Calculated properties

hybrid DFT (HSE06) run on α-quartz SiO2 [P3221], C on O's site next to C on Si's site, charge +1, spin 1/2, about C1 symmetry, nucleus: O with 1 C at 1.28 Å and 1 Si at 1.70 Å, 2.31 Å from the atom with the most spin finished: smallest-magnitude principal value of the ¹⁷O hyperfine tensor = -14.0 MHz, intermediate-magnitude principal value of the ¹⁷O hyperfine tensor = -15.5 MHz, oxygen-17 hyperfine interaction tensor eigenvalue farthest from zero = -42.6 MHz, core contribution to the ¹⁷O Fermi contact term = 6.95 MHz